DFT results

- ordered PbTe₀.₅S₀.₅(112̄0) surface in #166, d_slab = 10.9 Å: PBEsol electron affinity 4.33 eV
- CdAs(0 1 0) surface in #61, d_slab = 3.9 Å: PBEsol electron affinity 3.79 eV
- rutile GeO2 in P42/mnm, (100) surface, 20.1 Å film: revPBE electron affinity 6.54 eV
- wurtzite CdS(101̄0) surface, d_slab = 10.7 Å: PBE electron affinity 4.37 eV; vs measured: CdS (P63mc): electron affinity 432 kJ/mol (300 K)